Computed values

When AuCuAg7 (space group Cm) is calculated with r2SCAN, the average distance from Cu to its 11 nearest neighbors is 2.781 Å and the average distance from Au to its 11 nearest neighbors is 2.828 Å.